Calculated properties

Formula & Space group & Theory & Result \\
\hline
Sc$_{2}$GaO$_{4}$ & No. 14 & r2SCAN & volume 12.4 Å³/atom \\
HfCuSi & No. 62 & r2SCAN & density 9.98 g/cm³; energy above competing phases -37 meV/atom; cohesive energy 5.61 eV/atom; states at Fermi level 0.39 per eV per atom \\
BaMg$_{3}$O$_{4}$ & No. 59 & r2SCAN & net magnetic moment 0.00 μB/atom \\
FeRu & No. 166 & r2SCAN & density 10.05 g/cm³; energy above competing phases 154 meV/atom; cohesive energy 5.33 eV/atom; states at Fermi level 0.82 per eV per atom \\
Hf3BC2 & Cmcm & r2SCAN & formation energy -0.99 eV/atom \\
Ba$_{4}$MnFeWSbO$_{12}$ & No. 105 & r2SCAN & bulk modulus 123 GPa \\
Mg$_{2}$VO$_{3}$ & No. 51 & r2SCAN+U & net magnetic moment 0.00 μB/atom \\
SiB$_{5}$C & No. 8 & derived from diffusion Monte Carlo on cohesion (with LDA's fixed nodes) and from the RPA on formation and cohesion (on r2SCAN's orbitals) & shortfall of the RPA's cohesive energy 0.37 eV per atom \\